First-principles data

formula; space group; functional; mean atomic volume [Å³ per atom]
Zn₂SnSiAs₄; I-4; HSE; 24
Zn₂LaAs₂; P-3m1; SevenNet-l3i5 (machine-learned potential); 23